Computed values

According to r2SCAN+rVV10, CsZnAs in P$\bar{6}$m2 has a formation energy per atom of -0.6 eV/atom.